First-principles data

KAc(SeO3)2 in R-3 by r2SCAN+SOC => band gap Eg including spin-orbit coupling (r2SCAN) 4.74 eV